Calculated properties

| crystal | symmetry | system | theory | result |
|---|---|---|---|---|
| BiCs₂O₆Ta | Fm3̄m | - | r2SCAN meta-GGA | density of states within about 0.2 eV of the Fermi energy 0.382 states/eV per atom |
| Ag₂Al₂Mg | C2/m | - | PET-OMat-S (machine-learned potential) | cell volume per atom 17.9 Å^3/atom |
| ReS₈Sn₂Zr | C2/m | - | DFT-LDA | density of states within about 0.4 eV of the Fermi energy 0.488 states/eV per atom |
| Ge₂LuO₇Y | C2 | - | r2SCAN meta-GGA | formation enthalpy -2.83 eV atom⁻¹ |
| Ag₂GeMgSeTe₃ | Cm | - | r2SCAN meta-GGA | conduction-band effective mass 0.09 m0 |
| Pb₃SeTe₂ | Immm | +1% equibiaxial strain in (001) | HSE06 hybrid DFT | theoretical lowest direct bandgap 0.996 eV; strain energy 1.745 meV atom⁻¹; avg. in-plane stress (+ = tension) 0.837 GPa |
| As₃Ba₃In₂P | C2 | - | r2SCAN meta-GGA | harmonic mean of the directional hole effective masses 0.356 m0; max. Γ phonon freq. (computed cell) 295.2 cm-1; mixing enthalpy with respect to C2/c Ba₃In₂P₄ and C2/c Ba₃In₂As₄ -6.714 meV atom⁻¹ |
| ordered Ba₁.₅Sr₀.₅ZnPSb | Pm | - | r2SCAN meta-GGA | cell volume per atom 33.3 Å^3/atom |